We ran PBEsol on Au2Ga2Sb (space group P63/mmc) and found that its minimum optical phonon frequency ω_min at the Γ point (imaginary modes negative) is 26.68 cm-1. When CaHfIr (space group P4/nmm) is calculated with PBEsol, the minimum optical phonon frequency ω_min at the Γ point (imaginary modes negative) is 83.89 cm-1. When CaNi4Sb2 (space group P42/mnm) is calculated with MACE-MPA-0 (machine-learned potential), the minimum optical phonon frequency ω_min at the Γ point (imaginary modes negative) is 59.75 cm-1. We ran MACE-MPA-0 (machine-learned potential) on Al2MgPt5 (space group I4/mmm) and found that its minimum optical phonon frequency ω_min at the Γ point (imaginary modes negative) is 65.91 cm-1. We ran MACE-MPA-0 (machine-learned potential) on TiCoNiGa (space group F-43m) and found that its minimum optical phonon frequency ω_min at the Γ point (imaginary modes negative) is 164.1 cm-1. When MoSe4Ta (space group Pmma) is calculated with rVV10, the minimum optical phonon frequency ω_min at the Γ point (imaginary modes negative) is 18.14 cm-1. We ran PBEsol on MgPb3S3Se (space group Cm) and found that its minimum optical phonon frequency ω_min at the Γ point (imaginary modes negative) is 47.20 cm-1. We ran r2SCAN on RuNi3Cu2 (space group P3m1) (remark: doubtful) and found that its minimum optical phonon frequency ω_min at the Γ point (imaginary modes negative) is 67.13 cm-1. When Ba3Mg2Zn (space group P4/mmm) is calculated with MACE-MPA-0 (machine-learned potential), the minimum optical phonon frequency ω_min at the Γ point (imaginary modes negative) is 47.36 cm-1. We ran PBEsol on AlRu4Ta2Ti (space group P4/mmm) and found that its minimum optical phonon frequency ω_min at the Γ point (imaginary modes negative) is 67.78 cm-1. We ran MACE-MPA-0 (machine-learned potential) on Au2NbZn3 (space group P4/mmm) and found that its minimum optical phonon frequency ω_min at the Γ point (imaginary modes negative) is 43.35 cm-1. We ran PET-MAD-S 1.6 (machine-learned potential) on CuHfSc (space group I4mm) and found that its minimum optical phonon frequency ω_min at the Γ point (imaginary modes negative) is 130.0 cm-1.